First-principles data

According to hybrid DFT (HSE06), a sheet of NiClI in R3m (1 layer) has a calculated band gap of 2.12 eV.

According to AM05, Hg2SeS in P-4m2 has a calculated band gap of 0.00 eV.